Simulation summary

## H/Si0.5Ge0.5(100)-(2×1) at a coverage of one H on each dimer atom, etch step (*Ge)SiH3 + *Ge-H → *Ge + *Ge + SiH4(g) (SiH4 leaving, with a neighbour's H; once the site has reacted with 2 H2), surface Si with pre-reaction bonds to H of 1.48, 1.48 and 1.49 Å and to Ge of 2.39 Å, of which the 2.39 Å one breaks, lateral cell area 1.22 nm²
r2SCAN+rVV10 results
remark: one random arrangement of the alloy
Si-H distance at the transition state (a bond that the reaction forms): 1.53 Å
Ge-H distance at the transition state (a bond that the reaction breaks): 1.93 Å
Si-Ge distance at the transition state (a bond that the reaction breaks): 3.21 Å